RuAl(110) surface carrying 1.0 Cl atoms per nm² on its terrace, etch step *RuCl + *Cl → RuCl2(g) (the Ru is an adatom, and takes Cl from the terrace), in-plane supercell area: 1.00 nm2 / r²SCAN+rVV10 (remark: r2SCAN+rVV10's magnetism here may be an artefact) / ruthenium-chlorine distance in the transition-state geometry, for the bond that forms: 3.12 Å / Ru–Cl distance at the saddle point, shorter of two bonds broken by the reaction: 2.47 Å / Ru-Cl distance at the transition state, a bond that the reaction breaks, longer of two: 2.62 Å / minimum possible magnitude of the TS imaginary frequency: 86 cm⁻¹